DFT results

With PBEsol, we obtain for Be$_2$CdZnTe$_2$Se$_2$ (space group Pmm2) (remark: without LO-TO splitting) a highest Γ-point phonon frequency of 472 cm-1.
Calculations on Zr3S3Se2Te (space group P3m1) (-2.4% biaxial strain in the (0001) plane) with BEEF-vdW yield a density of states N(E) averaged over approximately E$_F$ ± 0.2 eV of 0.236 states/eV per atom, a strain energy per atom of 11.25 meV/atom and a mean in-plane normal stress in the tension-positive convention of -2.998 GPa.